When LaBa2GeSe5 [No. 36] is calculated with r2SCAN+rVV10, the electronic density of states at the Fermi level N(EF) is 0.045 per eV per atom.
We ran r²SCAN on Ga3PdSr2Ge4 [No. 115] and found that its electronic density of states at the Fermi level N(EF) is 0.29 per eV per atom.
When Ga3IrHf2 [No. 8] is calculated with r²SCAN, the electronic density of states at the Fermi level N(EF) is 0.45 per eV per atom.
We ran r²SCAN on Y4GaSi3 [Pmm2] and found that its electronic density of states at the Fermi level N(EF) is 0.49 per eV per atom.
We ran r²SCAN on In5Au3Ba2 [No. 72] and found that its electronic density of states at the Fermi level N(EF) is 0.50 per eV per atom.
We ran r2SCAN+rVV10 on C8H24Br3N4O4Pd [No. 5] and found that its electronic density of states at the Fermi level N(EF) is 0.009 per eV per atom.
We ran r²SCAN on Zn2Ir [No. 62] and found that its electronic density of states at the Fermi level N(EF) is 0.30 per eV per atom.
When RuMnYP2 [No. 119] is calculated with r²SCAN, the electronic density of states at the Fermi level N(EF) is 0.53 per eV per atom.
When In4Mg2Y3 [No. 12] is calculated with r²SCAN, the electronic density of states at the Fermi level N(EF) is 0.50 per eV per atom.
We ran r2SCAN+rVV10 on GaHg3I [No. 1] and found that its electronic density of states at the Fermi level N(EF) is 0.18 per eV per atom.
When BiGaHf4 [No. 97] is calculated with r²SCAN, the electronic density of states at the Fermi level N(EF) is 0.33 per eV per atom.
We ran r²SCAN on Pt2CaSi2 [No. 139] and found that its electronic density of states at the Fermi level N(EF) is 0.38 per eV per atom.